F_O in a-InGaZnO$_{4}$ (cooling rate 3 K/ps), at an O site originally bonded to Ga at 1.88 Å, Zn at 2.02 Å, Zn at 2.10 Å, In at 2.29 Å by r²SCAN (remark: a learned potential made the glass; not checked against measurements; one site in one model; in a larger cell the conduction band may take its electrons; the ion has left its site, so it's more like an interstitial near a neutral vacancy) => transition level below conduction band (+1/-1) -0.94 eV